* glassy (Al2O3)0.613(Sc2O3)0.274(SiO2)0.113: HSE (remark: a learned potential made the glass) computed gap with tail states 5.502 eV
* glassy (SiO2)0.83(La2O3)0.17: HSE (remark: a learned potential made the glass) computed gap with tail states 5.861 eV
* glassy Si0.72Ta0.14Y0.14O1.405N0.396: HSE (remark: a learned potential made the glass) computed gap with tail states 3.832 eV
* glassy Si0.6Ta0.4O1.314N0.59: r²SCAN (remark: a learned potential made the glass) computed gap with tail states 2.084 eV
* glassy (Al2O3)0.301(SiO2)0.496(Sc2O3)0.203: r²SCAN (remark: a learned potential made the glass) computed gap with tail states 4.320 eV
* glassy (SiO2)0.759(Y2O3)0.149(TiO2)0.092: HSE (remark: a learned potential made the glass) computed gap with tail states 5.020 eV
* glassy Si0.95Sc0.05O1.136N0.559: HSE (remark: a learned potential made the glass) computed gap with tail states 4.371 eV
* amorphous Si44Al40Ta16 oxide: HSE (remark: a learned potential made the glass) computed gap with tail states 5.103 eV